Calculated properties

According to DFT (PBEsol), Ga2PSb (space group C2/m) has a mean interatomic distance between phosphorus and its 6 nearest neighbouring atoms of 2.523 Å.